- Zr4NiCu (P4/mmm): MACE-MPA-0 (machine-learned potential) (remark: without LO-TO splitting) highest zone-center phonon 195 cm⁻¹
- BaSrAsI (R3m), +1.6% biaxial strain in the (11-20) plane: DFT-PBEsol (remark: without LO-TO splitting) highest zone-center phonon 146 cm⁻¹
- SnGe3 (R-3m), +3% uniaxial strain along [11-20]: DFT-r2SCAN (remark: without LO-TO splitting) highest zone-center phonon 275 cm⁻¹
- CsMg4PAs2 (P4/mmm, #123), -1% equibiaxial strain in (100): DFT-PBEsol (remark: without LO-TO splitting) highest zone-center phonon 320 cm⁻¹
- WCo3Al2 (P4/mmm), -1.5% biaxial strain in the (001) plane: EAM (force field) (remark: doubtful: it relaxed to a cell whose proportions differ from the given one's by over 8%; without LO-TO splitting) highest zone-center phonon 291 cm⁻¹
- W4Nb3 (R-3m): PET-OMAD-S (machine-learned potential) (remark: without LO-TO splitting) highest zone-center phonon 228 cm⁻¹
- CdHgZn5Se7 (R3m, #160): Stillinger-Weber (force field) (remark: without LO-TO splitting) highest zone-center phonon 328 cm⁻¹
- Ba4BiTe2I (I4/mmm, #139): PET-OMAD-S (machine-learned potential) (remark: without LO-TO splitting) highest zone-center phonon 100 cm⁻¹